Computed values

La2ScVO6 (space group P21/c) was studied in r²SCAN+U, where its largest phonon frequency in the Brillouin zone equals 689 cm⁻¹, its mean phonon frequency equals 317 cm⁻¹, its Debye temperature from the mean phonon frequency equals 609 K, its largest gap in the phonon spectrum equals 80 cm⁻¹, its vibrational zero-point energy equals 59.0 meV/atom and its heat capacity per unit mass at constant volume and 298 K equals 0.428 J/(g K).
Within DFT-r2SCAN, GeLi2S4Zn (space group #7) is found to have a largest phonon frequency in the Brillouin zone of 446 cm⁻¹, a highest Γ-point LO phonon wavenumber of 446 cm⁻¹, a mean phonon frequency of 252 cm⁻¹, a Debye temperature from the mean phonon frequency of 484 K, a largest gap in the phonon spectrum of 34 cm⁻¹ and a vibrational zero-point energy of 46.9 meV/atom.